Calculated properties

crystal & space group & system & functional & heat of formation [eV atom⁻¹] & experimental value \\
\hline
Fe$_3$GaSi$_2$ (iron gallium silicide) & P2$_1$2$_1$2$_1$, no. 19 & - & r²SCAN & -0.16 & - \\
C$_2$SbTh$_2$ & C2/c, no. 15 & - & r²SCAN & -0.73 & - \\
Sr$_3$Pd$_4$As$_4$ (strontium palladium arsenide) & Immm, no. 71 & - & r2SCAN+rVV10 & -0.97 & - \\
PbLa2Br2 & R-3m & no spin & r2SCAN+rVV10 & -1.59 & - \\
Zr-Ni compound Zr$_2$Ni$_3$ & Cmcm, no. 63 & - & r²SCAN & -0.36 & - \\
Na-Li compound Na$_2$Li & P4/nmm, no. 129 & - & r²SCAN & 0.02 & - \\
La$_6$TaO$_{12}$ (lanthanum tantalum oxide) & R-3, no. 148 & - & r²SCAN & -3.53 & - \\
ZnAlSbTe & R3m & - & r2SCAN+rVV10 & -0.38 & - \\
MnIr4 & I4/m & - & GGA-PBEsol & -0.10 & - \\
Ca$_4$Sb$_2$Te & I-42d, no. 122 & - & r2SCAN+rVV10 & -1.44 & - \\
N$_6$Sr & Fddd, no. 70 & - & HSE & -0.09 & formation enthalpy = 6.8 kJ/mol \\
Sm-Co-Ga compound Sm$_2$Co$_2$Ga & Immm, no. 71 & - & r²SCAN & -0.27 & - \\
orthorhombic GeNi & - & - & r²SCAN & -0.26 & - \\
Zn$_2$SnSe$_4$ (zinc tin selenide) & I-4, no. 82 & - & r²SCAN & -0.65 & - \\
SrCa$_3$Ru$_4$O$_{12}$ (strontium calcium ruthenium oxide) & Pm, no. 6 & - & r²SCAN & -2.07 & - \\
LaIr$_2$Ge$_2$ (lanthanum iridium germanide) & P4/nmm, no. 129 & - & r²SCAN & -0.87 & - \\
HgCd4Te5 & I-4 & - & r2SCAN+rVV10 & -0.44 & - \\
ScRuGe (scandium ruthenium germanide) & P-62m, no. 189 & - & r²SCAN & -0.85 & - \\
LiLaO$_2$ (lithium lanthanum oxide) & P2$_1$/c, no. 14 & - & r²SCAN & -3.04 & - \\
RbLiFe2Si4O12 & C2 & - & r2SCAN+U & -2.59 & - \\
AgAsLi$_2$S$_4$ & I-42m, no. 121 & - & r²SCAN & -0.69 & - \\
Fe2CoAl & Immm & - & r²SCAN & -0.24 & - \\
Er-Ni-Ru compound ErNiRu & Imma, no. 74 & - & r²SCAN & -0.43 & - \\
GaAl$_7$O$_{12}$ (gallium aluminum oxide) & R-3, no. 148 & - & r²SCAN & -3.15 & - \\